* nickel monosilicide (NiSi) (space group Pnma), one I atom captured by the Si monovacancy, I coordinated by 6 Ni and 3 Si: r2SCAN (remark: rough, from a coarse k-mesh) defect relaxation volume 14.5 Å^3
* zinc-blende gallium phosphide (space group F4̄3m), Ga-site Sb, most favourable atomic arrangement for each defect charge: DD-r²SCAN (remark: not checked against measurements) defect relaxation volume for q = 0 18.1 Å^3, biaxial strain coefficient of the formation energy, (001) plane, tensile strain positive, charge state q = 0 -118 meV/%, slope of defect formation energy vs. axial tensile strain, uniaxial stress in the [110] direction, q = 0 -58 meV/%
* wurtzite gallium nitride (space group P6₃mc), As-Ca pair (As(N)–Ca(Ga)), most favourable atomic arrangement for each defect charge: DD-r²SCAN (remark: not checked against measurements) relaxation volume ΔV_rel of the +2 charge state, Fermi energy at the valence band edge 24.9 Å^3, relaxation volume in charge state +2 with the Fermi level at the conduction band minimum 36.9 Å^3, formation energy shift per percent of tensile biaxial (001) strain, q = +2, at EF = EV -474 meV/%, lowest slope of formation energy vs. tensile strain among defect orientations, uniaxial stress along [100], charge +2, Fermi level at the valence band maximum -236 meV/%, max. dE_f/dε over orientations (uniaxial stress ∥ [100], tensile ε > 0, q = +2, EF = E_VBM) -40 meV/%
* c-silicon, Au-Mn pair (Au(Si)–Mnᵢ), most favourable atomic arrangement for each defect charge: DD-r²SCAN defect relaxation volume for q = 0 11.2 Å^3, lowest (most negative or least positive) strain derivative of the formation energy among defect orientations, (001) biaxial tension, q = 0 -97 meV/%, (dE_f/dε_∥)_max over orientations, (001) biaxial strain, tension positive, q = 0 -69 meV/%, rate of change of the formation energy with uniaxial-stress tensile strain along [110], q = 0, lowest value over orientations -64 meV/%, strain derivative of the defect formation energy for uniaxial stress along [110] (tensile strain positive), charge state 0, maximum over defect orientations 0 meV/%
* ZB indium phosphide, P-Si pair (P(In)–Si(In)), most favourable atomic arrangement for each defect charge: r2SCAN relaxation volume ΔV_rel of the +1 charge state, Fermi energy at the valence band edge -24.9 Å^3, relaxation volume in charge state +1 with the Fermi level at the conduction band minimum -11.2 Å^3, minimum dE_f/dε over defect orientations for biaxial tensile strain in the (001) plane, q = +1, EF at the VBM 11 meV/%, maximum dE_f/dε over defect orientations for biaxial tensile strain in the (001) plane, q = +1, EF at the VBM 139 meV/%, lowest slope of formation energy vs. tensile strain among defect orientations, uniaxial stress along [110], charge +1, Fermi level at the valence band maximum -82 meV/%, max. dE_f/dε over orientations (uniaxial stress ∥ [110], tensile ε > 0, q = +1, EF = E_VBM) 103 meV/%
* rutile GeO2 (space group P42/mnm), interstitial Be, in the lowest form on its migration path: PBEsol (remark: not checked against measurements) relaxation volume ΔV_rel of the +2 charge state, Fermi energy at the valence band edge 7.6 Å^3, relaxation volume in charge state +2 with the Fermi level at the conduction band minimum 24.0 Å^3
* zinc-blende silicon carbide, vacancy-H pair (V(Si)–Hᵢ), most favourable atomic arrangement for each defect charge: r2SCAN (remark: the spin is unsure; not checked against measurements) defect relaxation volume for q = 0 3.8 Å^3, lowest (most negative or least positive) strain derivative of the formation energy among defect orientations, (001) biaxial tension, q = 0 -88 meV/%, (dE_f/dε_∥)_max over orientations, (001) biaxial strain, tension positive, q = 0 -66 meV/%, rate of change of the formation energy with uniaxial-stress tensile strain along [110], q = 0, lowest value over orientations -47 meV/%, strain derivative of the defect formation energy for uniaxial stress along [110] (tensile strain positive), charge state 0, maximum over defect orientations -26 meV/%
* quartz (silica) (space group P3₂21), Zr-O pair (Zr(Si)–Oᵢ), most favourable atomic arrangement for each defect charge: HSE06 (remark: not checked against measurements) defect relaxation volume for q = 0 30.7 Å^3, biaxial strain coefficient of the formation energy, (001) plane, tensile strain positive, charge state q = 0 -95 meV/%, rate of change of the formation energy with uniaxial-stress tensile strain along [100], q = 0, lowest value over orientations -65 meV/%, strain derivative of the defect formation energy for uniaxial stress along [100] (tensile strain positive), charge state 0, maximum over defect orientations -22 meV/%
* CaF2 (space group Fm-3m), La on Ca's site next to a vacancy of F, in its lowest form at each charge: DD-r²SCAN (remark: not checked against measurements) defect relaxation volume for q = 0 13.7 Å^3, biaxial strain coefficient of the formation energy, (001) plane, tensile strain positive, charge state q = 0 -116 meV/%, rate of change of the formation energy with uniaxial-stress tensile strain along [110], q = 0, lowest value over orientations -36 meV/%, strain derivative of the defect formation energy for uniaxial stress along [110] (tensile strain positive), charge state 0, maximum over defect orientations -29 meV/%
* dititanium nitride (Ti₂N) (space group P4₂/mnm), He hopping between interstitial positions, at the top of the highest barrier on the 3D diffusion pathway, 4 Ti and 3 N neighboring He: r2SCAN (remark: rough, from a coarse k-mesh) defect relaxation volume 4.7 Å^3
* zinc-blende cadmium telluride (space group F4̄3m), Cd-site Co, most favourable atomic arrangement for each defect charge: r2SCAN (remark: not checked against measurements) defect relaxation volume for q = 0 -19.3 Å^3, biaxial strain coefficient of the formation energy, (001) plane, tensile strain positive, charge state q = 0 32 meV/%, slope of defect formation energy vs. axial tensile strain, uniaxial stress in the [110] direction, q = 0 16 meV/%
* rutile tin dioxide, Nb-Zn pair (Nb(Sn)–Zn(Sn)), most favourable atomic arrangement for each defect charge: HSEsol (remark: not checked against measurements) relaxation volume ΔV_rel of the -1 charge state, Fermi energy at the valence band edge -0.4 Å^3, relaxation volume in charge state -1 with the Fermi level at the conduction band minimum -9.0 Å^3, formation energy shift per percent of tensile biaxial (001) strain, q = -1, at EF = EV -23 meV/%, strain coefficient of the formation energy for uniaxial stress along [100], tension positive, charge state q = -1, EF = VBM -5 meV/%